α-cristobalite SiO2(101) with 4.9 single silanols per nm², reaction O-BCl2* + H → O-BCl* + HCl (ligand's removal by a hydrogen atom; following O-H* + BCl3 → O-BCl2* + HCl; the grafted B is bonded to one O of the surface), 1.63 nm² cell | transition-state theory on ωB97M-V//r2SCAN+rVV10 (remark: not checked against measurements) | log10 of the number of barrier crossings per second per free site from the gas at 1 Torr, 100 °C: -11.1 | log10 of the number of barrier crossings per second per free site from the gas at 1 Torr, 200 °C: -7.6 | log10 of the number of barrier crossings per second per free site from the gas at 1 Torr, 300 °C: -5.3 | log10 of the number of barrier crossings per second per free site from the gas at 1 Torr, 400 °C: -3.7
C at the coincidence interface of Cu(111) with N-terminated wurtzite AlN(000-1), one solute atom per 0.72 nm², matched at 13:9 surface cells, rotated by 13.9°, AlN strained by -2.2% and -2.2% | RPBE (remark: the same calculation in r2SCAN missed its lab check; an idealized interface, with no sites tried inside the AlN; the conductor would break within itself first; the fracture surfaces are metastable; includes a transfer of charge that parted faces wouldn't have) | change in Griffith work of interfacial separation per solute atom (Rice-Wang, negative if embrittling), solute on the AlN fracture surface: -3.32 eV
amorphous In-Ga-Zn oxide (In:Ga:Zn = 3:1:1), O atom (bonded to 1 In, 2 Ga and 1 Zn at 1.92 to 2.28 Å), defect-free, quenched sample 2 | HSE06 on r2SCAN geometries (remark: such values missed their lab check; a learned potential made the glass) | ¹⁷O NMR quadrupolar coupling parameter C_Q: -2.32 MHz
AlF3 (amorphous), ligand transfer F* + Si(CH3)4 → CH3* + SiF(CH3)3, which hands CH3 to a top Al atom (originally bonded to 5 F), periodic surface cell, 1.39 nm² in area | ωB97M-V//r2SCAN+rVV10 (remark: r2SCAN+rVV10 missed its lab check on barriers; a lower path may exist; one site of one small amorphous model) | ΔE‡ relative to the adsorbed state: 1.92 eV | transition-state energy relative to the separated reactants: 1.25 eV | backward barrier from the adsorbed product state: 1.40 eV
low-density amorphous InGaZnO4 (5.24 g/cm³), O atom (neighbours Ga at 1.91 Å (which has 3 O), Zn at 1.93 Å (4 O), Zn at 2.02 Å (3 O), Zn at 2.09 Å (4 O); 2.68 Å from the defect) at an O vacancy holding one H (charge -1; as H on metal; the missing O was bonded to 1 In, 1 Ga and 1 Zn; nearest metals In at 1.5 Å, Ga at 1.7 Å, Zn at 1.9 Å, Zn at 3.4 Å and Zn at 3.4 Å) | LAK on r2SCAN geometries (remark: such values missed their lab check; a learned potential made the glass; metals trap two of the electrons, and in HSE06 such forms are almost never as stable as charge +1) | ¹⁷O NMR quadrupolar coupling parameter C_Q: -2.84 MHz | quadrupolar asymmetry: 0.37
Zn-W codoped zincblende AlN with 6.25% and 2.08% of the cations replaced, respectively, fully relaxed, single Al44Zn3WN48 SQS | r2SCAN meta-GGA (remark: not checked against measurements) | lattice constant a: 4.393 angstrom
bare Ru(0001), band of the C-C stretch of CH bonded to two C and Ru (the 2nd highest in wavenumber of 4 such; one mode per cell) at the reacting site after the step aniline → NHPh* + H* (aniline dissociates at a bond to H), 1.0 nm² cell | DFT (PBEsol) (remark: the product may have lower forms) | average interatomic distance in the bonds that stretch: 1.448 angstrom
Cu self-diffusion along the Σ3 (112)[1-10] symmetric tilt grain boundary in fcc Cu | r2SCAN meta-GGA (remark: this method missed its lab check) | E_f(V_Cu): 0.79 eV | energy required to form a Cu self-interstitial: 1.27 eV